* process GeHF$_2$(g) + e⁻ → GeHF(g) + F⁺(g) + 2e⁻: CCSD(T)//ωB97X-D3(BJ) (remark: not checked against measurements) thermodynamic threshold (T = 0 K) 21.15 eV